Computed values

When a free-standing (001) slab of antipolar orthorhombic (Pbca) HfO₂ with 6 cation layers (Miller indices on a 10.0 × 5.2 × 5.0 Å lattice, bare, 1 Ti dopant(s) on Hf sites per 52 Å², dopants in cation layer 2) is calculated with LDA on r2SCAN+rVV10 geometries (remark: not checked against measurements), the E_sol (from rutile TiO₂, releasing m-HfO₂) is 0.303 eV per Ti and the change in the vacuum level difference across the slab relative to the undoped slab (surface closer to the dopants minus surface farther away) is -0.18 eV.